Mg3BeP2O (#123) / MACE-MPA-0 (machine-learned potential) / cell volume per atom 16 Å3/atom
Ga2NSb (Pmc21) / HSEsol+SOC / calculated E_gap 0.0 eV